HfInZr6 (Amm2) (+1.6% uniaxial strain along [001]) was studied in HSE06 hybrid DFT, where its cell volume per atom equals 23.1 Å³ per atom.

Within GGA-PBEsol, SrCaAs4 (C2/m) is found to have a cell volume per atom of 23.8 Å³ per atom.